BaCr2RuO6 (Cmcm, no. 63) by r2SCAN+U -> density 5.14 g/cm³, energy above competing phases 37 meV/atom